Crystal	Space group	Case	Theory	Work function [eV]
BaAg2BSe4	I-42m	(100) surface, 13.6 Å film	DFT-LDA	5.28
Ca-Co-Sn compound CaCo₄Sn₆	-	(001)-cut slab, ca. 9 Å thick, in the ordered crystal's own setting, outermost Sn sites occupied by Ge	HSE12s	4.84
Zr₃TiN₄ (zirconium titanium nitride)	I4/mmm, #139	(1 0 0) slab, film thickness 6.7 Å	DFT (PBEsol)	2.42
Ti-Ag-Zn compound Ti₄AgZn	P4/mmm, #123	(1 1 0) slab, film thickness 4.2 Å	DFT (PBEsol)	4.15
NiSeS	-	N on the S site (N_S) in a sheet, 25% N-doped	DFT (PBEsol)	5.10
Ti-In compound Ti₄In₃	P6₃/m, #176	(101̄1) slab, film thickness 7.8 Å	HSE06 hybrid DFT	3.91
La-Zr-Pd compound LaZrPd₂	P4/mmm, #123	(1 1 0) slab, film thickness 9.5 Å	AM05	2.46
HfTi2CrC4	C2/m	(010) surface, 4.6 Å film	DFT (PBEsol)	4.00